Simulation summary

- amorphous HfO$_{2}$ sandwiched between TiN(001) electrodes with 5.2 additional O atoms/nm², Hf atom (bonded to 7 O at 2.03 to 2.82 Å; 3.0 Å from the defect's centre; 2.8 Å into the amorphous HfO2 from the electrode's outer plane) at F on N's site (in the electrode's outer plane) in a stack: r2SCAN ΔSCF (remark: atoms' shifts narrowly missed their lab check; one small model of the interface; the stack has a lower, rebuilt form; includes a wider rearrangement of the stack; atoms move off their sites; a final state screened by an electron from the metal, up to 1 eV under the poorly screened one; the oxide's binding energies are probably too high) difference of the Hf 4f binding energy from that of gaseous HfF4 (the solid's counted from the Fermi level, and the gas's from the vacuum level) -8.49 eV